DFT results

Compound, Symmetry, System, lab value, Method, Remark, Result
hP12-WB₂, -, -, -, SOGGA11, -, density of states N(E) averaged over approximately E_F ± 0.4 eV 0.280 states/eV per atom
DyCuOSe, #129, "(100) surface plane, film thickness 3.8 Å", -, PET-OMat-S (machine-learned potential), not the ground state, E_surf 0.6 J m⁻²
CuAg₃Bi₂O₆, #7, -, -, DFT-r2SCAN, -, bulk elastic modulus 97 GPa
LiMoS₂, #2, "neutral S_Li defect (site 2 of 2), pure-element reservoirs, 32-atom supercell", -, DFT-PBEsol, -, formation energy 3.2 eV
Ag3PSe4, Pmn21, "Fe substituting for Ag (site 2 of 2), 1 in 12", -, RS-DDH, -, calculated E_gap (HOMO-LUMO) 0.562 eV; total magnetic moment per cell 3 Bohr magnetons; maximum local spin moment 3.036 Bohr magnetons
GeBiTe₃, #2, "Si_Ge defect, 1 out of 6", -, PET-OMat-S (machine-learned potential), -, substitutional energy 0.5 eV
Ag₂Cu₃F₈, #12, "(110) surface plane, film thickness 10.2 Å", -, PBEsol+U, doubtful: it includes the strain energy of another functional's geometry, E_surf 0.0 J m⁻²
Y₂CuSe, #166, "Zr_Y defect, 1 out of 14", -, HSE12, -, density of states N(E) averaged over approximately E_F ± 0.4 eV 0.484 states/eV per atom
WAl, #227, "(110) surface plane, film thickness 8.8 Å", -, DFT-HSE06, -, calculated VBM–CBM gap 0.0 eV
ZrGaAl₂, #123, "neutral Zrᵢ defect, pure-element reservoirs, 32-atom supercell", -, DFT-PBEsol, doubtful, formation energy 2.5 eV
RbTbS₂, #166, -, -, DFT-HSE06, "doubtful: the k-points may have missed a band edge, or a crossing of bands", calculated width of the largest electronic gap close to E_F 3.909 eV; calculated E_gap (HOMO-LUMO) 3.909 eV
CaMgSb, #139, -, -, HISS, -, density of states N(E) averaged over approximately E_F ± 0.2 eV 0.155 states/eV per atom
WTi2VO8, Cmmm, "(100) surface, 9.8 Å film", -, DFT-HSE06, not the ground state, VBM depth below vacuum 5.8 eV
Pd₅SnSe₂, -, "neutral Sn_Se defect in a sheet, pure-element reservoirs, 32-atom supercell", -, DFT-PBEsol, -, formation energy 0.2 eV
delta-SrSiO₃, -, "Y_Sr defect (site 3 of 3), 1 out of 6", -, DD-r2SCANH, -, calculated width of the largest electronic gap close to E_F 5.492 eV; calculated E_gap (HOMO-LUMO) 1.998 eV; total magnetic moment per cell 1 Bohr magnetons; maximum local spin moment 0.337 Bohr magnetons
TiV₅, #65, "(100) surface plane, film thickness 8.6 Å", -, DFT-r2SCAN, -, density of states N(E) averaged over approximately E_F ± 0.2 eV 1.514 states/eV per atom
YCuSe₂, #156, -, -, DFT-PBEsol, -, cell volume per atom 22 Å^3/atom
Nb₂Mn₃Pt, #166, "Pd_Pt defect, 1 out of 4", -, vdW-DF3-opt1, -, density of states N(E) averaged over approximately E_F ± 0.4 eV 1.114 states/eV per atom
Ti₂IrRhNi₂Al₂, #115, -, -, DFT-PBEsol, -, density of states N(E) averaged over approximately E_F ± 0.4 eV 0.804 states/eV per atom
α-NbO₂, -, "neutral Va_O defect (site 3 of 4), 48-atom simulation cell", undoped NbO2 (I41/a): band gap 0.88 eV, DD-RSH-CAM, -, calculated width of the largest electronic gap close to E_F 1.286 eV; calculated E_gap (HOMO-LUMO) 1.286 eV
AuAg₄Al, #65, "neutral Va_Ag defect (site 1 of 2), pure-element reservoirs, 36-atom supercell", -, r2SCAN+D4+SOC, doubtful: it includes the strain energy of another functional's geometry, formation energy 0.9 eV
ordered Hf₀.₂₅Zr₀.₇₅N, #123, -, -, DFT-HSE06, doubtful: it includes the strain energy of another functional's geometry, formation energy -1.8 eV atom⁻¹
Ca₂Ir₂In, -, "(100) slab, film thickness ~10 Å, plane indexed on the ordered lattice, Y replacing the outermost Ca atoms", -, DFT-PBEsol, -, avg. NN distance r_NN 2.659 Å; vertical distance between the top and bottom atoms 9.210 Å; distance from a substituent to the closest unsubstituted atom of the slab 2.831 Å
Lu₃NiGa₂In₂Ge, #38, -, -, DFT-PBEsol, -, calculated VBM–CBM gap 0.0 eV
Al₄CO₄, #36, "(010) surface plane, film thickness 8.6 Å", -, WC, -, VBM depth below vacuum 5.5 eV
HfLi2Au2Hg, Cm, -, -, DFT-PBEsol, -, cell volume per atom 17 Å^3/atom
MnCu₃Al₄, #123, "(110) surface plane, film thickness 6.2 Å", -, DFT-PBEsol, -, net spin moment 0.3 Bohr magnetons per atom
BeP2, C2/c, "(001) surface, 11.2 Å film", -, HISS, -, VBM depth below vacuum 5.0 eV
θ-CuGa₂, #123, "Ni_Cu defect, 1 out of 8", -, WC, doubtful: it includes the strain energy of another functional's geometry, substitutional energy -0.7 eV
LiCdBO3, P-1, "(001) surface, 16.5 Å film", -, BEEF-vdW, doubtful: it includes the strain energy of another functional's geometry, E_surf 0.3 J m⁻²
Ba₆PdAg₅, #12, -, -, vdW-DF2, -, density of states N(E) averaged over approximately E_F ± 0.4 eV 0.825 states/eV per atom
AlB2-type ScB₂, -, "Lu_Sc defect, 1 out of 18", -, DFT-PBEsol, -, substitutional energy 0.5 eV